| Compound | Space group | Functional | Enthalpy of formation [eV atom⁻¹] |
|---|---|---|---|
| AgSn3P4 | Pm-3m | r2SCAN | 0.10 |
| monoclinic LiLuMgN$_{2}$ | P2/m | r2SCAN | -1.23 |
| ThReB | P-6m2 | r²SCAN+rVV10 | -0.14 |
| rhombohedral CdGaSbS | R3m | r²SCAN+rVV10 | -0.48 |